Crystal & Space group & Functional & Result \\
\hline
trigonal chromium(III) selenide & No. 163 & r2SCAN & average QTAIM atomic volume of Cr 10.7 Å³; average QTAIM atomic volume of Se 27.0 Å³ \\
rhombohedral RbLuPo$_2$ & No. 166 & r2SCAN+rVV10 & average QTAIM atomic volume of Rb 30.1 Å³; average QTAIM atomic volume of Lu 17.0 Å³; average QTAIM atomic volume of Po 52.4 Å³ \\
orthorhombic V$_2$RhPt$_3$ & No. 25 & r2SCAN & average QTAIM atomic volume of V 9.3 Å³; average QTAIM atomic volume of Rh 15.1 Å³; average QTAIM atomic volume of Pt 17.3 Å³ \\
tetragonal PdAuAl$_4$ & No. 123 & r2SCAN & average QTAIM atomic volume of Pd 34.8 Å³; average QTAIM atomic volume of Au 37.2 Å³; average QTAIM atomic volume of Al 8.5 Å³ \\
C14H15NO7 & P21 & r2SCAN+rVV10 & average QTAIM atomic volume of C 7.8 Å³; average QTAIM atomic volume of H 5.3 Å³; average QTAIM atomic volume of O 14.9 Å³; average QTAIM atomic volume of N 14.8 Å³ \\
monoclinic Y$_2$Pd$_2$Al$_3$ & No. 12 & r2SCAN & average QTAIM atomic volume of Y 16.3 Å³; average QTAIM atomic volume of Pd 29.3 Å³; average QTAIM atomic volume of Al 14.9 Å³ \\
orthorhombic TiFeSi & No. 62 & r2SCAN & average QTAIM atomic volume of Ti 10.1 Å³; average QTAIM atomic volume of Fe 13.0 Å³; average QTAIM atomic volume of Si 17.1 Å³ \\
tetragonal SrCa$_2$Au$_2$ & No. 127 & r2SCAN & average QTAIM atomic volume of Sr 27.5 Å³; average QTAIM atomic volume of Ca 16.2 Å³; average QTAIM atomic volume of Au 41.6 Å³ \\
Cs2PSe5 & P-1 & r2SCAN+rVV10 & average QTAIM atomic volume of Cs 39.4 Å³; average QTAIM atomic volume of P 15.4 Å³; average QTAIM atomic volume of Se 36.5 Å³ \\
tetragonal La$_2$Ni$_4$ZnGe$_3$ & No. 115 & r2SCAN & average QTAIM atomic volume of La 20.6 Å³; average QTAIM atomic volume of Ni 14.9 Å³; average QTAIM atomic volume of Zn 14.4 Å³; average QTAIM atomic volume of Ge 18.3 Å³ \\
tetragonal Ba$_2$PdAu$_3$In$_4$ & No. 115 & r2SCAN & average QTAIM atomic volume of Ba 27.4 Å³; average QTAIM atomic volume of Pd 24.7 Å³; average QTAIM atomic volume of Au 29.7 Å³; average QTAIM atomic volume of In 22.8 Å³ \\
orthorhombic Pt$_3$In$_2$Bi & No. 63 & r2SCAN & average QTAIM atomic volume of Pt 22.9 Å³; average QTAIM atomic volume of In 17.8 Å³; average QTAIM atomic volume of Bi 22.4 Å³ \\
cubic PtZn$_4$ & No. 229 & r2SCAN & average QTAIM atomic volume of Pt 23.8 Å³; average QTAIM atomic volume of Zn 17.4 Å³ \\
Li5MoO5 & C2/m & r2SCAN+U & average QTAIM atomic volume of Li 3.1 Å³; average QTAIM atomic volume of Mo 9.2 Å³; average QTAIM atomic volume of O 15.9 Å³ \\
triclinic NbVF$_6$ & No. 2 & r2SCAN+U & average QTAIM atomic volume of Nb 10.7 Å³; average QTAIM atomic volume of V 10.0 Å³; average QTAIM atomic volume of F 15.5 Å³ \\
orthorhombic Ba$_2$Pd$_2$Au & No. 71 & r2SCAN & average QTAIM atomic volume of Ba 26.6 Å³; average QTAIM atomic volume of Pd 25.0 Å³; average QTAIM atomic volume of Au 29.1 Å³ \\
Zr5Al2Sn & I4/mcm & r2SCAN & average QTAIM atomic volume of Zr 18.9 Å³; average QTAIM atomic volume of Al 22.9 Å³; average QTAIM atomic volume of Sn 31.1 Å³ \\
rhombohedral CsKGa$_2$Cl$_8$ & No. 148 & r2SCAN+rVV10 & average QTAIM atomic volume of Cs 37.5 Å³; average QTAIM atomic volume of K 22.1 Å³; average QTAIM atomic volume of Ga 10.9 Å³; average QTAIM atomic volume of Cl 34.6 Å³ \\
trigonal Sr$_2$CuZnO$_2$Se$_2$ & No. 156 & r2SCAN & average QTAIM atomic volume of Sr 18.3 Å³; average QTAIM atomic volume of Cu 14.1 Å³; average QTAIM atomic volume of Zn 13.7 Å³; average QTAIM atomic volume of O 17.5 Å³; average QTAIM atomic volume of Se 31.3 Å³ \\
monoclinic V$_4$Cr$_2$Zn$_3$C$_3$ & No. 15 & r2SCAN & average QTAIM atomic volume of V 9.6 Å³; average QTAIM atomic volume of Cr 10.7 Å³; average QTAIM atomic volume of Zn 16.8 Å³; average QTAIM atomic volume of C 10.3 Å³ \\
tetragonal Ti$_2$CrIr & No. 123 & r2SCAN & average QTAIM atomic volume of Ti 9.7 Å³; average QTAIM atomic volume of Cr 15.1 Å³; average QTAIM atomic volume of Ir 23.3 Å³ \\
monoclinic Sr$_2$Ir$_2$Al$_3$ & No. 12 & r2SCAN & average QTAIM atomic volume of Sr 20.0 Å³; average QTAIM atomic volume of Ir 37.8 Å³; average QTAIM atomic volume of Al 12.4 Å³ \\
trigonal SrUZrS$_6$ & No. 163 & r2SCAN+rVV10 & average QTAIM atomic volume of Sr 19.7 Å³; average QTAIM atomic volume of U 17.3 Å³; average QTAIM atomic volume of Zr 12.5 Å³; average QTAIM atomic volume of S 31.3 Å³ \\
CuAgIn & Ima2 & r2SCAN & average QTAIM atomic volume of Cu 13.7 Å³; average QTAIM atomic volume of Ag 18.8 Å³; average QTAIM atomic volume of In 19.1 Å³ \\